orthorhombic Ga2Ru (Fddd), 4.5 GPa by r2SCAN -> cell volume per atom 13.7 Å³ per atom
tetragonal AgSn3Sr (I4mm) by PET-OMat-S (machine-learned potential) (remark: without LO-TO splitting) -> ω_max(Γ) 164 1/cm
monoclinic CNbS2Ta (C2/m), fixed TaNbCSe2 cell by HISS -> computed VBM–CBM gap 0.00 eV
tetragonal HgMgS2 (P-4m2), 2 GPa by GW (G0W0 from PBE) -> computed minimum direct band gap 2.143 eV
rock-salt SSr, uniaxial strain ε = +1.6% along [111] by DD-r²SCANH -> computed minimum direct band gap 4.665 eV; vs observed: unstrained SSr (NaCl structure, Fm-3m): smallest direct gap = 4.83 eV (2 K, at X)
tetragonal NiPt5 (P4/mmm) by PBEsol -> min. optical phonon freq. at Γ (imag. as negative) 57.75 1/cm
MgAl2GeN4 (I-42m) by PBEsol -> cell volume per atom 11.1 Å³ per atom
anti-K2NiF4-type Bi2Ca4O, [100], [001] shear strain component = +3% by PBEsol -> computed VBM–CBM gap 0.67 eV
orthorhombic C2Ge3Si3 (Pmm2), 1.5 GPa by PBEsol (remark: without LO-TO splitting) -> ω_max(Γ) 622 1/cm
tetragonal PtTi2W (P4/mmm) by rev-vdW-DF2 -> formation energy from the elements -0.54 eV/atom
tetragonal AsInO4 (I4_1/a) by HSE06 -> computed VBM–CBM gap 3.49 eV
tetragonal CuFSrTe (P4/nmm) by LDA -> cell volume per atom 19.2 Å³ per atom
tetragonal HfHg3Ti2 (P4/mmm) by vdW-DF3-opt2 -> mean density of states in a window of roughly ±0.2 eV centred on E_F 0.796 states/eV per atom
L12 Ag3In by r2SCAN -> mean density of states in a window of roughly ±0.2 eV centred on E_F 0.290 states/eV per atom, avg. Fermi velocity v_F 12.70 10⁵ m/s
Os2O5 (C2/m) by HSE06 (remark: without LO-TO splitting) -> ω_max(Γ) 795 1/cm
orthorhombic O4SnSr2 (Cmce), -1% isotropic strain within the (100) plane by HSE06 -> min. optical phonon freq. at Γ (imag. as negative) 17.46 1/cm